Computed values

Q: What does r2SCAN-D4//ωB97X-D3(BJ) give for the insertion reaction SiBr₄ + SiCl₂ → SiBr₃SiBrCl₂ in the gas phase (remark: the same calculation in ωB97M-V missed its lab check on activation energies)?
A: The activation enthalpy at 298 K (from separated reactants, singlet path) is 23.0 kJ/mol.

Q: What does PBE0-D3(BJ)//ωB97X-D3(BJ) give for the gas-phase ligand exchange Ir(acac)(CO)2 + Al(C2H5)3 → Ir(C2H5)(CO)2 + Al(C2H5)2(acac) (acac: acetylacetonate) (remark: not checked against measurements)?
A: The activation enthalpy at 298 K (from separated reactants, singlet path) is -12.6 kJ/mol.

Q: What does CCSD(T)//PBE0-D3(BJ) give for the gas-phase reaction AlI3 + H2O → AlI2(OH) + HI (remark: not checked against measurements; the saddle lies below the separated products; the reactants first form a complex; the barrier from the reactants' complex may be much higher)?
A: The activation enthalpy at 298 K (one step, from separated reactants) is -4.3 kJ/mol.

Q: What does ωB97M(2)//PBE0-D3(BJ) give for the gas-phase reaction SiMe3(OiPr) → SiMe3(OH) + propene (remark: not checked against measurements)?
A: The activation enthalpy at 298 K (one step) is 259.9 kJ/mol.

Task: estimate the ωB97M-V//ωB97X-D3(BJ) result for the gas-phase ligand exchange MoH2Cp2 + AlCl3 → MoHCp2Cl + AlHCl2 (remark: not checked against measurements; the saddle lies below the separated products).
Answer: activation enthalpy at 298 K (from separated reactants, singlet path) 23.1 kJ/mol

Q: What does ωB97M(2)//PBE0-D3(BJ) give for the gas-phase reaction SiMe2(OMe)2 → SiHMe2(OMe) + HCHO (remark: not checked against measurements)?
A: The activation enthalpy at 298 K (one step) is 302.8 kJ/mol.

Task: estimate the r2SCAN-D4//ωB97X-D3(BJ) result for the gas-phase protolysis Rh(C2H4)2(acac) + HCl → Rh(C2H4)2Cl + Hacac (Hacac: acetylacetone (enol), acac: acetylacetonate) (remark: the same calculation in ωB97M-V missed its lab check on activation energies; the saddle lies below the separated products).
Answer: activation enthalpy at 298 K (from separated reactants, singlet path) 12.6 kJ/mol

Task: estimate the r2SCAN-D4//PBE0-D3(BJ) result for the gas-phase reaction BH2(NiPr2) → BH2(NHiPr) + propene (remark: not checked against measurements).
Answer: activation enthalpy at 298 K (one step) 315.9 kJ/mol

Q: What does PBE0-D3(BJ)//ωB97X-D3(BJ) give for the addition reaction MoO₂Cl₂ + SiH₂Cl₂ → MoO(SiH₂ClO)Cl₃ in the gas phase (remark: not checked against measurements)?
A: The activation enthalpy at 298 K (from separated reactants, singlet path) is 65.5 kJ/mol.

Task: estimate the ωB97M-V//PBE0-D3(BJ) result for the gas-phase reaction InMe2(dmp) + H2O → InMe2(OH) + NMe2Pr (dmp: 3-dimethylaminopropyl) (remark: not checked against measurements; the barrier from the reactants' complex may be much higher).
Answer: activation enthalpy at 298 K (one step, from separated reactants) 73.9 kJ/mol, Gibbs energy of activation at 298 K and 1 bar (one step, from separated reactants) 120 kJ/mol, Gibbs energy of activation at 500 K and 1 bar (one step, from separated reactants) 152 kJ/mol and Gibbs energy of activation at 700 K and 1 bar (one step, from separated reactants) 183 kJ/mol

Q: What does PBE0-D3(BJ) give for the gas-phase reaction AlH3 + HF → AlH2F + H2 (remark: not checked against measurements; the reactants first form a complex; the barrier from the reactants' complex may be much higher)?
A: The activation enthalpy at 298 K (one step, from separated reactants) is -40.8 kJ/mol and the activation entropy at 298 K and 1 bar (one step, from separated reactants) is -122 J/(mol K).

Task: estimate the ωB97M(2)//PBE0-D3(BJ) result for the gas-phase reaction Mo(MeCp)(CO)2(NO) + H2 → MoH(CO)2(NO) + MeCpH (remark: not checked against measurements; the saddle lies below the separated products; oxidative addition wasn't searched).
Answer: activation enthalpy at 298 K (one step, from separated reactants) 247.0 kJ/mol

Q: What does ωB97M-V//PBE0-D3(BJ) give for the gas-phase reaction Mg(nPr)2 → MgH(nPr) + propene (remark: not checked against measurements)?
A: The activation enthalpy at 298 K (one step) is 129.4 kJ/mol, the Gibbs energy of activation at 298 K and 1 bar (one step) is 131 kJ/mol, the Gibbs energy of activation at 500 K and 1 bar (one step) is 131 kJ/mol and the Gibbs energy of activation at 700 K and 1 bar (one step) is 131 kJ/mol.

Task: estimate the PBE0-D3(BJ)//ωB97X-D3(BJ) result for the gas-phase oxidative addition IrCp(CO) + H2O → IrHCp(OH)(CO) (remark: the same calculation in ωB97M-V missed its lab check on activation energies; strong spin-orbit coupling is left out).
Answer: activation enthalpy at 298 K (from separated reactants, triplet path) 119.4 kJ/mol

Q: What does ωB97M-V//ωB97X-D3(BJ) give for the gas-phase reaction Ru(C2H5)Cp(CO)2 + Si(OH)(NH2)3 → Ru(OSi(NH2)3)(C2H5)(CO)2 + CpH (second reactant: a molecular model of a silanol on nitride; surface modeled: silicon nitride) (remark: not checked against measurements; the saddle lies below the separated products; another of the model's groups binds in the highest saddle, which may lie too low; part of the path wasn't followed, so the barrier may be higher)?
A: The activation enthalpy at 298 K (from separated reactants, singlet path) is 78.8 kJ/mol.

Task: estimate the PW6B95-D3(BJ)//ωB97X-D3(BJ) result for the gas-phase silylation reaction ZrCl₄ + SiH₄ → Zr(SiH₃)Cl₃ + HCl (remark: not checked against measurements; the saddle lies below the separated products).
Answer: activation enthalpy at 298 K (from separated reactants, singlet path) 189.9 kJ/mol

Task: estimate the PW6B95-D3(BJ)//ωB97X-D3(BJ) result for the gas-phase reaction RuO4 + SiCl(OSiH3)3 → RuO3(OSi(OSiH3)3)Cl (second reactant: a molecular model of a chloride; surface modeled: silica) (remark: not checked against measurements).
Answer: activation enthalpy at 298 K (from separated reactants, singlet path) 115.4 kJ/mol

Task: estimate the ωB97M(2)//PBE0-D3(BJ) result for the gas-phase reaction TiCpH(NMe2)2 → TiCp(NMe2) + HNMe2 (remark: not checked against measurements; the saddle lies below the separated products; the program warned about an electronic state; the products need a change of spin).
Answer: activation enthalpy at 298 K (one step) 172.0 kJ/mol

Task: estimate the ωB97M-V//ωB97X-D3(BJ) result for the gas-phase silylation reaction SiH₂Cl₂ + SiHCl₃ → SiHCl₂SiCl₃ + H₂ (remark: not checked against measurements).
Answer: activation enthalpy at 298 K (from separated reactants, singlet path) 279.4 kJ/mol

Q: What does r2SCAN-D4//ωB97X-D3(BJ) give for the gas-phase reaction NH3 + cyclo[CH2SiH2CH2SiH2] → CH3SiH2CH2SiH2NH2 (second reactant: a molecular model of a carbosilane ring of two Si; surface modeled: a low-k organosilicate) (remark: not checked against measurements)?
A: The activation enthalpy at 298 K (from separated reactants, singlet path) is 122.7 kJ/mol.

Q: What does ωB97M(2)//ωB97M-V give for the gas-phase reaction Y(iPr-fmd)3 + H2O → Y(OH)(iPr-fmd)2 + HiPr-fmd (iPr-fmd: N,N'-diisopropylformamidinato) (remark: not checked against measurements; the saddle lies below the separated products; the reactants first form a complex; the barrier from the reactants' complex may be much higher)?
A: The activation enthalpy at 298 K (one step, from separated reactants) is -38.0 kJ/mol.

Task: estimate the ωB97M-V//ωB97X-D3(BJ) result for the gas-phase reaction Si(CH3)3(OCH3) + Si(OH)(OSiH3)3 → Si(CH3)3(OSi(OSiH3)3) + CH3OH (second reactant: a molecular model of a lone silanol; surface modeled: silica) (remark: not checked against measurements).
Answer: activation enthalpy at 298 K (from separated reactants, singlet path) 86.0 kJ/mol

Q: What does ωB97M-V give for the gas-phase reaction InCl3 + HF → InFCl2 + HCl (remark: not checked against measurements; the saddle lies below the separated products; the barrier from the reactants' complex may be much higher)?
A: The activation enthalpy at 298 K (one step, from separated reactants) is 5.6 kJ/mol, the Gibbs energy of activation at 298 K and 1 bar (one step, from separated reactants) is 45 kJ/mol, the Gibbs energy of activation at 500 K and 1 bar (one step, from separated reactants) is 72 kJ/mol, the Gibbs energy of activation at 700 K and 1 bar (one step, from separated reactants) is 100 kJ/mol and the activation entropy at 298 K and 1 bar (one step, from separated reactants) is -131 J/(mol K).

Task: estimate the PBE0-D3(BJ) result for the gas-phase reaction SiH2(NHtBu)2 + HF → SiH2F(NHtBu) + tBuNH2 (remark: not checked against measurements; the barrier from the reactants' complex may be much higher).
Answer: activation enthalpy at 298 K (one step, from separated reactants) -1.8 kJ/mol and activation entropy at 298 K and 1 bar (one step, from separated reactants) -149 J/(mol K)

Task: estimate the PBE0-D3(BJ) result for the gas-phase reaction AsH2(NMe2) → AsH + HNMe2 (remark: not checked against measurements; the products need a change of spin).
Answer: activation enthalpy at 298 K (one step) 167.2 kJ/mol and activation entropy at 298 K and 1 bar (one step) -3 J/(mol K)

Q: What does optB88-vdW//PBE0-D3(BJ) give for the gas-phase reaction cyclo[CH(SiI3)CHCHCHCH] → cyclo[C(SiI2)CHCHCHCH] + HI (remark: the same calculation in ωB97M-V missed its lab check on main-group barriers; the saddle lies below the separated products)?
A: The activation enthalpy at 298 K (one step) is 229.1 kJ/mol.

Task: estimate the ωB97M(2)//PBE0-D3(BJ) result for the gas-phase reaction Mg(NMe2)2 → MgH(NMe2) + MeN=CH2 (remark: not checked against measurements; the saddle lies below the separated products).
Answer: activation enthalpy at 298 K (one step) 125.2 kJ/mol

Q: What does PBE0-D3(BJ) give for the gas-phase reaction SiMe3(NHSiMe3) + H2O → SiMe2(NHSiMe3)(OH) + CH4 (remark: not checked against measurements; the barrier from the reactants' complex may be much higher)?
A: The activation enthalpy at 298 K (one step, from separated reactants) is 172.9 kJ/mol and the activation entropy at 298 K and 1 bar (one step, from separated reactants) is -167 J/(mol K).

Q: What does PW6B95-D3(BJ)//ωB97X-D3(BJ) give for the ligand redistribution In(CH₃)₃(g) + SiH(CH₃)₃(g) → InH(CH₃)₂(g) + Si(CH₃)₄(g) (remark: not checked against measurements)?
A: The activation enthalpy at 298 K (from separated reactants, singlet path) is 125.9 kJ/mol.

Task: estimate the ωB97M(2)//PBE0-D3(BJ) result for the gas-phase reaction Nb((CH3)3CN)(N(CH3)2)3 → NbH((CH3)3CN)(N(CH3)2)2 + CH3NCH2 (remark: the same calculation in ωB97M-V missed its lab check on main-group barriers; the saddle lies below the separated products).
Answer: activation enthalpy at 298 K (one step) 171.2 kJ/mol

Task: estimate the ωB97M(2)//PBE0-D3(BJ) result for the gas-phase reaction SnH3Cl → SnH2 + HCl (remark: not checked against measurements).
Answer: activation enthalpy at 298 K (one step) 210.5 kJ/mol

Task: estimate the r2SCAN-D4//PBE0-D3(BJ) result for the gas-phase reaction Sn(iPr)(NMe2)3 + H2O → Sn(iPr)(NMe2)2(OH) + HNMe2 (remark: not checked against measurements; the reactants first form a complex; the barrier from the reactants' complex may be much higher).
Answer: activation enthalpy at 298 K (one step, from separated reactants) -16.9 kJ/mol